Calculated properties

Crystal & Space group & Theory & Result \\
\hline
AgInGa2 & C2/m & r2SCAN & ε″ (interband, 0.5 eV) 75; ε″ (interband, 0.75 eV) 63; ε″ (interband, 1 eV) 49; ε″ (interband, 1.25 eV) 44; ε″ (interband, 1.5 eV) 35; ε″ (interband, 2 eV) 27 \\
La2InBi5 & Cmmm & r2SCAN+rVV10 & ε″ (interband, 3 eV) 14; ε″ (interband, 5 eV) 6.2 \\
Al$_9$Ca$_2$Rh$_3$ & Cmcm & r2SCAN & ε″ (interband, 3 eV) 19; ε″ (interband, 5 eV) 8.2 \\
AlMnV$_2$ & Immm & r2SCAN & ε″ (interband, 0.5 eV) 39; ε″ (interband, 0.75 eV) 24; ε″ (interband, 1 eV) 19; ε″ (interband, 1.25 eV) 18; ε″ (interband, 1.5 eV) 24; ε″ (interband, 2 eV) 28 \\